Calculated properties

[harmonic transition-state theory on RPBE//rev-vdW-DF2] reaction CH3OH* → CH3* + OH* on Rh(111) precovered with 1.9 (MeCp) per nm², periodic surface cell of 1.57 square nanometres: log10(kf/s⁻¹) at 200 °C = -12.3, log10(kf/s⁻¹) at 300 °C = -8.1, log10(kf/s⁻¹) at 400 °C = -5.1, log10 of the reverse rate coefficient in s⁻¹ per surface site at 300 °C, for unit coverages of the reacting species = -7.1, log10 of the unblocked reaction probability per gas-surface encounter at 300 °C (no blocking by the layer) = -24.2
[harmonic transition-state theory on rev-vdW-DF2] CH3CH(CH3)OH* → CH3C(CH3)OH* + H* on Ir(111) precovered with 1.9 hfac nm⁻², 1.61 nm² cell, hfac: hexafluoroacetylacetonate (remark: this method missed its lab check on clean surfaces' barriers; the barrier may be too low, as DFT didn't follow the whole path; may be too fast, as any rise to the separated fragments isn't counted): log10(kf/s⁻¹) at 200 °C = 9.2, log10(kf/s⁻¹) at 300 °C = 10.1, log10(kf/s⁻¹) at 400 °C = 10.6
[harmonic transition-state theory on r2SCAN+rVV10//rev-vdW-DF2] elementary step Mo(CH2CHCH2)(CO)2* + * → Mo(CH2CHCH2)(CO)* + CO* on Mo(111) (remark: the same calculation in rev-vdW-DF2 missed its lab check on barriers): log10(kf/s⁻¹) at 200 °C = 12.1, log10(kf/s⁻¹) at 300 °C = 12.3, log10(kf/s⁻¹) at 400 °C = 12.4
[harmonic transition-state theory on rev-vdW-DF2] N2O* → N2* + O* step on the (0001) facet of Ru precovered with 1.3 DMPD per nm², 1.59 nm² cell, dmpd: 2,4-dimethylpentadienyl (remark: this method missed its lab check on clean surfaces' barriers): log10(kf/s⁻¹) at 200 °C = 11.9, log10(kf/s⁻¹) at 300 °C = 12.2, log10(kf/s⁻¹) at 400 °C = 12.4, log10 of the reverse rate coefficient in s⁻¹ per surface site at 300 °C, for unit coverages of the reacting species = -10.7, log10 of the unblocked reaction probability per gas-surface encounter at 300 °C (no blocking by the layer) = 0.0